DFT results

crystal	symmetry	case	theory	result
Re3B4	P63/mmc, No. 194	-	r2SCAN	total magnetic moment per atom 0.0 μB/atom
La2BaO2N	P-3m1, No. 164	-	r²SCAN+rVV10	formation enthalpy -2.6 eV per atom
ordered Fe2Ga0.5Al2.5	Pmmm, No. 47	-	r2SCAN	formation energy E_f of the most favorable swap defect between two different elements 0.24 eV
Ge6SiTe7	R-3	(0001) surface	r²SCAN+rVV10	γ_surf 0.1 J m⁻²